Computed values

| Crystal | Symmetry | Case | Method | DFT-LDA bandgap E$_{g}$ [eV] |
|---|---|---|---|---|
| intermetallic Sc$_{2}$Fe | I4/mmm, no. 139 | compare: elements | LDA | 0.00 |